Mn2Rh5Cu in I4/mmm | PET-OMat-S (machine-learned potential) (remark: not the ground state) | formation energy from the elements -0.09 eV atom⁻¹
Mn3FeNi12 in Im-3m | MACE-MPA-0 (machine-learned potential) | polycrystalline longitudinal sound velocity 6.247 km s⁻¹ | transverse elastic wave velocity in the polycrystal 3.434 km s⁻¹ | elastic-constant Debye temperature TD 506.9 K
RuAsSe in P21 | r2SCAN-L | formation energy from the elements -0.46 eV atom⁻¹
delafossite copper indium oxide | GW (G0W0 from PBE) | computed minimum direct band gap 1.887 eV
Ti4Ni4GeSi3 in Pm, +0.5% uniaxial strain along [100] | PET-OMat-S (machine-learned potential) | volume per atom 13.4 Å3/atom
CrFe2Ni5 in I4/mmm | PBEsol (remark: doubtful; without LO-TO splitting) | top zone-centre optical mode 305 cm^-1
Ti2CoCu in P4/mmm | MACE-MPA-0 (machine-learned potential) (remark: without LO-TO splitting) | top zone-centre optical mode 254 cm^-1
FeMoO4Cl in P4/nmm | r2SCAN+rVV10 | magnetic moment per atom 0.00 μ_B/atom
K4TaNb3N8 in P-4 | SevenNet-l3i5 (machine-learned potential) | formation energy from the elements -0.85 eV atom⁻¹
HfFe5B2 in Immm | r2SCAN | density of electronic states g(E) within roughly 0.2 eV on either side of the Fermi level 0.331 states/eV per atom | spin polarisation near the Fermi level 2.29 % | maximum site-projected spin moment 2.419 μ_B
Hf4CoP in P4/mcc | r2SCAN | formation energy from the elements -0.62 eV atom⁻¹
Ni2AuCuSn4 in P-3m1 | LDA | density of electronic states g(E) within roughly 0.4 eV on either side of the Fermi level 0.423 states/eV per atom
2H-LiTaS2, -1% uniaxial strain along [1-100] | r2SCAN | mean transverse strain ε_trans 0.215 %
CuScSeTe in R3m | r2SCAN | bulk modulus K 55 GPa
NbWRu2Ni2 in Imm2 | r2SCAN | D_calc 12.04 g/cm^3 | mean nearest-neighbour (NN) spacing 2.529 Å | cell length a 4.709 Å | b-axis length 5.005 Å | lattice constant c 6.979 Å | ⟨dNN⟩ (Ni site, 6-fold coordination) 2.417 Å
sodium chromite in C2/m | HSE06 | maximum site-projected spin moment 2.846 μ_B